Compound; Space group; Case; Theory; Remark; Result; experimental value
(110)-oriented Na₂LiRhH₆ surface; Fm-3m; film thickness 5.1 Å; LDA; -; electron affinity 2.3 eV; -
Mg2HgZnS4; P3m1; -; PBEsol; -; K0 62 GPa; -
D03 Fe3Ga; Fm-3m; Al substituting for Ga, 1 in 8; LDA; -; "N(E) within ~0.4 eV of EF 1.098 states/eV per atom; spin polarisation in the vicinity of the Fermi level -5.47 %; cell spin magnetic moment 43.86 μB; largest atomic spin magnetic moment 2.317 μB"; -
Sr₂Ir₄SnSb₃; P-4m2; neutral antimony-on-iridium antisite (site 3 of 3), 30-atom supercell, referenced to the pure elements; MACE-MPA-0 (machine-learned potential); -; formation energy 1.2 eV; -
(010)-oriented In₃P₂As surface; Cc; film thickness 12.6 Å; MVS; -; electron affinity 3.9 eV; -
bixbyite In₂O₃; Ia-3; iron on the indium site (site 1 of 2), 1/16 substitution; DD-PBE0; -; "calculated largest gap near EF 2.988 eV; calculated electronic gap between occupied and empty levels 2.988 eV; cell spin magnetic moment 5 μB; largest atomic spin magnetic moment 4.217 μB"; undoped In2O3 (cubic, Ia-3): band gap 2.8 eV (direct)
NiGaSnSiO₆; R3; -; BLYP; -; total magnetic moment per atom 0.2 μ_B/atom; -
Ca2IrRh3; R-3m; neutral Rh-on-Ir antisite, 24-atom cell, from the pure elements; LDA; doubtful: it includes the strain energy of another functional's geometry; formation energy 0.0 eV; -
ordered Mg₀.₇₅Zn₀.₂₅Se; P-43m; antimony on the selenium site, 1/16 substitution; PBEsol; -; substitutional energy 3.2 eV; -
ZrTi₂SnSe₈; P2/m; freestanding sheet, 1 layer thick; r2SCAN+D3(BJ); -; cleavage energy 0.4 J m-2; -
IrAlF₆; R-3; manganese on the iridium site, 1/4 substitution; PBEsol; -; substitutional energy -4.5 eV; -
(001)-oriented VW₂ surface; I4/mmm; film thickness 4.6 Å; LDA; -; work function φ 3.4 eV; -